First-principles data

Crystal  Space group  System  Theory  Remark  Result
monoclinic Mo$_{3}$VTe$_{2}$Se$_{6}$  Pm  -  MACE-MPA-0 (machine-learned potential)  doubtful: it includes the strain energy of another functional's geometry  ΔH$_{f}$ -0.54 eV per atom
orthorhombic MnFe$_{3}$Co  Cmmm  (100) surface, 7.9 Å slab  PBEsol  doubtful  work function Φ 4.94 eV